Within r2SCAN+U, the barium manganese vanadium oxide BaMnV2O8 [C2/m, monoclinic] is found to have a bulk over shear modulus of 1.66, a longitudinal sound speed of 5.15 km/s, a transverse sound speed of 2.98 km/s, a mean sound speed of 3.31 km/s, a Debye temperature of 403 K and a minimum lattice thermal conductivity of 1.0 W/(m K).